First-principles data

o-HfO₂ (Pca2₁, orthorhombic), H at an interstitial site complexed with substitutional Al on the Hf site, charge +1, spin 1/2, about C1 symmetry, nucleus: Hf with 7 O at 2.05 to 2.26 Å, 2.13 Å from the atom with the most spin; HSE06 (remark: a lower, rearranged state exists; the electron may be partly the host's own; the isotropic part lacks core polarization); ¹⁷⁷Hf principal hyperfine coupling constant (smallest in magnitude): -13.0 MHz; ¹⁷⁷Hf principal hyperfine coupling constant (middle by magnitude): -13.5 MHz; largest-magnitude principal value of the ¹⁷⁷Hf hyperfine tensor: -14.4 MHz
amorphous Ga-Zn oxide (Ga:Zn = 1:5), O atom (bonded to 4 Zn; 3.23 Å from the defect) at an O vacancy with one H 2.3 Å away (charge -1; as H on metal; the missing O was bonded to 1 Ga and 3 Zn; the metals nearest to the vacant site are Zn at 1.3 Å, Ga at 1.5 Å, Zn at 2.0 Å, Zn at 2.4 Å and Zn at 3.5 Å); HSE06 on r2SCAN geometries (remark: such values missed their lab check; a learned potential made the glass; metals trap two of the electrons, and in HSE06 such forms are almost never as stable as charge +1; the sign means little, as η is near 1); ¹⁷O quadrupole coupling constant (C_Q): -1.78 MHz
an O vacancy near the interface of HfO2 on Si(001), 2.7 Å into the amorphous HfO2 from interface 1, the upper (001) face of Si against HfO2, total charge 0, reaction: the O vacancy + H2 → 2 H on its cations; RPBE (remark: one path at one site in one model; the H2 is bound to the site; not checked against measurements); energy of the reaction-path end point relative to the neutral site and H₂ at infinite separation: -1.00 eV
cubic SrTiO3 (Pm-3m) with Cl on 4.17% of the O sites (2.1×10²¹ cm⁻³), periodic array of neutral dopants, at the undoped r2SCAN lattice, no spin-orbit coupling; HSE06 on r2SCAN geometries (remark: not checked against measurements; forms that distort the whole host were lower); shift of the lowest VBM sublevel (doped − undoped): -0.097 eV; spectral weight in the lowest-energy level arising from valence band edge splitting: 57 %; doping shift ΔE_v of the second-lowest-energy component of the split VB edge: -0.002 eV; weight of the second-lowest split VBM level in the spectral function: 33 %
monoclinic (P21/c) Hf0.5Zr0.5O2 with N on 3.12% of the anion sites and compensating vacancies on 1.56% of the O sites, clamped to the polar phase's (001) plane at -2% biaxial strain, in its own lowest orientation, one quasi-random Hf16Zr16O61N2 cell; r²SCAN (remark: not checked against measurements); mean static dielectric constant at fixed strain: 17.9; ε_⊥ at constant strain (long axis ∥ film normal, twofold axis in the film plane): 15.8; direction-averaged optical permittivity: 4.81; ε_min^S (static, smallest principal value): 15.4; intermediate principal clamped static permittivity ε^S: 19.0; highest principal component of the static clamped-strain permittivity: 19.4
α-Al₂O₃, substitutional C on the O site, spin-polarized, total moment 2 μB at charge state 0 and 1 μB at charge state -1; r²SCAN (remark: this method missed its lab check); (0/-) CTL above the VBM: 3.01 eV; (0/-) CTL below the CBM: 4.14 eV
diffusion of the pair of substitutional P and a vacancy on Al sites along the Σ3 (112)[1-10] symmetric tilt grain boundary in L12 Al3Sc; GGA-PBEsol (remark: not checked against measurements); ΔE_seg (reference: same defect in bulk Al₃Sc, negative = segregation favored): -1.42 eV
adsorbate-free Mo (110) facet, C atom (in C4H11NSi; bonded to 2 H and C, and to 3 Mo of the surface) of reacted SiH3(NEt2) (split into C4H11NSi (on Mo) and 2 × H (on Mo)), θ = 0.89 nm⁻²; RPBE ΔSCF on r2SCAN+rVV10 geometries (remark: its lab check passed, but had no case like this; other products may be lower); C 1s BE (vs. E_F, one-point calibration to experiment): 284.54 eV
amorphous 1:4:1 indium-gallium-zinc oxide, O atom (bonded to 2 Ga and 1 Zn; 3.98 Å from the defect) at an O vacancy (charge 0; the missing O was bonded to 1 In and 2 Ga; nearest metals Ga at 1.3 Å, In at 1.9 Å, Ga at 2.0 Å, Zn at 3.3 Å and Ga at 3.4 Å); r²SCAN (remark: not checked against measurements; a learned potential made the glass; with the core hole its sign may differ); initial-state O 1s binding energy relative to the average for oxygen in the defect-free film: 0.01 eV; ΔE_B(O 1s, initial state) with respect to the same site in the defect-free cell: -0.03 eV
hexagonal La2O3 (P-3m1), Ge on La's site next to Y on La's site, in its lowest form at each charge; HSE06 (remark: not checked against measurements); relaxation volume of the defect with charge +1, electron chemical potential at the VBM: -4.6 Å³; charge-state +1 relaxation volume, Fermi level pinned to the conduction band edge: -3.8 Å³; slope of defect formation energy vs. (001) biaxial tensile strain, charge state +1, Fermi level at VBM: 316 meV/%; formation energy change per unit tensile strain under [100] uniaxial stress, q = +1, E_F at the valence band maximum: 54 meV/%
amorphous indium-zinc oxide (1:3 In:Zn), O atom (bonded to 1 In and 2 Zn at 1.85 to 2.06 Å), pristine, quenched model 6; r2SCAN with semicore states (remark: such values missed their lab check; a learned potential made the glass); ¹⁷O quadrupole coupling constant (C_Q): 4.84 MHz
a Ga dangling bond (backed by three N) with Ge in place of the Ga near the interface of SiO2 on the polar faces of GaN, 0.6 Å into the GaN from interface 1, the Ga face, (0001), of GaN against SiO2; r²SCAN (remark: one site in one model; shallow levels aren't counted; the defect moves or rebonds away from this site); energetically favoured charge state with E_F at the top of the GaN valence band: 2 e; q(E_F = E_CBM), GaN: 0.00 e
wurtzite InN (P63mc), interstitial Fe, charge +2, 4 unpaired electrons, no free-carrier scattering, 1e20 defects/cm³, averaged over directions; r2SCAN + T-matrix and Boltzmann transport (remark: this method missed its lab check on dopants that give free carriers; the defect's scattering is probably a little low; leaves out scattering by the defect's spin or reorientation); κ_L (300 K, massless defect, IFC perturbation only): 54.4 W m-1 K-1
Ga-site vacancy close to the HfO₂/GaAs(110) interface, d = 3.3 Å from interface 2 into GaAs, bottom (110) face of GaAs facing HfO₂, 4-fold As coordination; HSE06 (remark: one site in one model; a metastable level; a broken-symmetry spin state; this method missed its lab check); Fermi level position above the GaAs VBM where the stable charge state changes between 0 and -1: 0.14 eV; energy from the 0/-1 defect transition level up to the GaAs CBM: 1.11 eV; ε(0/-1) − E_VBM, a-HfO₂: 3.28 eV; CTL (0/-1) depth below the a-HfO₂ CBM: 2.28 eV; Fermi level position above the GaAs VBM where the stable charge state changes between -1 and -2: 0.33 eV; energy from the -1/-2 defect transition level up to the GaAs CBM: 0.92 eV
amorphous gallium-zinc oxide (2:1 Ga:Zn), O atom (bonded to 3 Ga; 2.47 Å from the defect) at an O vacancy holding one H (charge +1; as H on metal; the missing O was bonded to 3 Ga; nearest metals Ga at 1.6 Å, Ga at 2.2 Å, Ga at 2.7 Å, Zn at 3.2 Å and Ga at 3.5 Å); HSE06 on r2SCAN geometries (remark: such values missed their lab check; a learned potential made the glass); ¹⁷O quadrupole coupling constant (C_Q): 5.47 MHz
Au(111) (clean surface), ordered monolayer of the phosphonic acid C11H26NO3P (R-PO(OH)2 → RPO3H* + ½ H2, R = 11-aminoundecyl), 4.58 molecules per square nanometre, with 1 in the computational cell; rev-vdW-DF2 (remark: this kind of calculation missed its lab check; such tilts were far too large; without the herringbone reconstruction); chain tilt angle from the surface normal: 39 °
hexagonal GaN, H at an interstitial site complexed with substitutional Sc on the Ga site, lowest-energy structure taken separately for each charge; DD-r2SCAN (remark: not checked against measurements); lowest principal value of the defect elastic dipole, q = -1, Fermi energy at the valence-band maximum (expansion positive): 10.2 eV; median eigenvalue of P_ij for q = -1 and E_F = E_v (positive = lattice expansion): 11.1 eV; largest eigenvalue of the defect force-dipole tensor at charge -1, with the Fermi level at the valence band edge (positive when the defect expands the lattice): 14.2 eV
Al₃Ta (I4/mmm, tetragonal), D0₂₂, (001)[010] shear, other stress components relaxed; r²SCAN; d(Ta–Al) of the most stretched bond at shear strain γ = 0%: 2.861 Å; d(Ta–Al) of the most stretched bond at shear strain γ = 1.4%: 2.883 Å; d(Ta–Al) of the most stretched bond at shear strain γ = 3.5%: 2.918 Å; d(Ta–Al) of the most stretched bond at shear strain γ = 7%: 2.983 Å; d(Ta–Al) of the most stretched bond at shear strain γ = 10.5%: 3.055 Å; d(Ta–Al) of the most stretched bond at shear strain γ = 14%: 3.136 Å
gas-phase formation of GeCl₃SiCl₃ and SiCl₄ from GeCl₄ and Si₂Cl₆ by silylation; transition-state theory with Eckart tunneling on PBE0-D3(BJ)//ωB97X-D3(BJ) (remark: not checked against measurements); base-10 logarithm of the limiting high-pressure rate constant k_∞ in cm³ molecule⁻¹ s⁻¹ at 100 °C: -56.4; base-10 logarithm of the limiting high-pressure rate constant k_∞ in cm³ molecule⁻¹ s⁻¹ at 200 °C: -47.7; base-10 logarithm of the limiting high-pressure rate constant k_∞ in cm³ molecule⁻¹ s⁻¹ at 300 °C: -42.0; base-10 logarithm of the limiting high-pressure rate constant k_∞ in cm³ molecule⁻¹ s⁻¹ at 400 °C: -37.9
single interstitial Y atom in a-AlN, total charge +1, E_F halfway between the band edges, sample mean over cells with the metal at each cell's lowest-energy site; PBEsol on r2SCAN geometries (remark: not checked against measurements; a learned potential made the glass); E_sol vs. bulk Y: -0.88 eV; solution energy relative to an isolated Y atom: -5.49 eV
dehydrated amorphous SiO₂ surface exposing strained silicon atoms and bearing 1.4 free OH groups per square nanometer, O atom (bonded to C and Si; one of 2 alike) of intact adsorbed SiPh(OMe)3, θ = 0.69 nm⁻²; r2SCAN ΔSCF on r2SCAN+rVV10 geometries (remark: not checked against measurements; one small patch, and a learned potential made the glass; the surface is metastable, as it has a lower form; at best metastable, as a reacted form is lower); core-level O 1s binding-energy shift (relative to O bonded to C and Si in gaseous SiPh(OMe)3): 1.04 eV; initial-state part of the O 1s shift (relative to O bonded to C and Si in gaseous SiPh(OMe)3): 1.66 eV; final-state (screening) part of the O 1s shift (relative to O bonded to C and Si in gaseous SiPh(OMe)3): -0.62 eV
wurtzite ZnO(101̄0) face after fluorination to 11.9 F atoms per nm², surface Zn atom (bonded to F and 2 O, and to Cl of the adsorbate; 1.0 Å below the adsorbate-free surface's top heavy atom) beside reacted SiCl4 (split into Cl3Si (on O) and Cl (on Zn)), θ = 0.75 nm⁻²; r2SCAN ΔSCF on r2SCAN+rVV10 geometries (remark: its lab check passed, but had no case like this; the surface is metastable, as it has a lower form; other products may be lower); ΔBE(Zn 2p3/2) vs. the substrate peak: 0.71 eV; initial-state component of the Zn 2p3/2 binding energy shift with respect to the substrate line: 0.21 eV; Zn 2p3/2 core-level shift from the substrate line (final-state part only): 0.50 eV
ZnGaInO₄ (P2/m, monoclinic), vacancy on the In sublattice complexed with substitutional W on the In site, Ga and Zn ordered in rows, charge -1, spin 1/2, on the In site with 6 O at a mean 2.19 Å and the In site with 6 O at a mean 2.19 Å, about C1 symmetry, nucleus: W with 6 O at 1.81 to 2.16 Å, part of the defect and with the most spin; r2SCAN on HSE06 geometries (remark: transition-metal guests' couplings missed their lab check; sensitive to the k-mesh; the orbital term is left out, and may be large; the isotropic part lacks core polarization; in a test radical the isotropic part was over 25% off the all-electron value); anisotropic ¹⁸³W hyperfine coupling constant b (A∥ = a + 2b): -29.6 MHz
gaseous Mo(O2CH), name: (formato)molybdenum; G0W0@ωB97X-D3(BJ)//ωB97X-D3(BJ) (remark: not checked against measurements); binding energy of occupied level 13, counted from the highest, with levels of like energy grouped: 32.8 eV